At the ωB97M-V//ωB97X-D3(BJ) level, the gas-phase reaction BiOF⁻ → BiO⁻ + F (remark: not checked against measurements) shows a reaction energy for dissociation at 0 K of 4.47 eV.
At the ωB97M-V//ωB97X-D3(BJ) level, the gas-phase dissociation SiH2(NCMe)⁺ → SiH(NCMe) + H⁺ (NCMe: acetonitrile) (remark: not checked against measurements) shows a reaction energy for dissociation at 0 K of 9.86 eV.
At the ωB97M-V//ωB97X-D3(BJ) level, the gas-phase dissociation ZrCp(NMe2)2⁺ → ZrCp(NMe2) + NMe2⁺ (remark: not checked against measurements; a ground state's spin is unsure; the ion is taken intact, though it has a lower isomer) shows a reaction energy for dissociation at 0 K of 7.44 eV.
According to ωB97M-V//ωB97X-D3(BJ), bond scission of SeI⁺ in vacuum leading to separated Se⁺ and I (remark: not checked against measurements) has a reaction energy for dissociation at 0 K of 2.74 eV.